First-principles data

Compound & Symmetry & Case & Theory & Remark & Smallest-magnitude principal value of the ¹⁷O hyperfine tensor [MHz] & ¹⁷O A-tensor eigenvalue of intermediate magnitude [MHz] & Principal component of A(¹⁷O) with the largest absolute value [MHz] & Core-polarisation term of the isotropic ¹⁷O HFCC [MHz] \\
\hline
ferroelectric orthorhombic hafnia & - & Ta substituting for Hf, charge -1, spin 1, about C1 symmetry, nucleus: O with 2 Hf at 2.08 Å and 1 Ta at 2.12 Å, 2.12 Å from the atom with the most spin & HSE & the electron may be partly the host's own & 2.03 & 3.47 & 6.37 & 0.34 \\
rutile SnO2 & P42/mnm & Sb on Sn's site next to Zn on Sn's site, charge +1, spin 1, about C1 symmetry, nucleus: O with 2 Sn at 2.14 to 2.16 Å and 1 Zn at 2.29 Å, with the most spin & HSE & - & 41.6 & 42.2 & -159 & 57.8 \\
rutile germania & P42/mnm, tetragonal & Ge vacancy paired with Si substituting for Ge, charge -2, spin 1, about C1 symmetry, nucleus: O with 3 Ge at 1.88 to 1.93 Å, 2.48 Å from the atom with the most spin & HSE & - & -1.04 & -1.36 & -20.0 & 5.02 \\
rutile titania & P42/mnm, tetragonal & W substituting for Ti, charge 0, spin 1, about Cs symmetry, nucleus: O with 1 W at 1.94 Å and 2 Ti at 1.96 to 2.06 Å, 2.06 Å from the atom with the most spin & HSE & - & -0.21 & 4.33 & 5.15 & -0.96 \\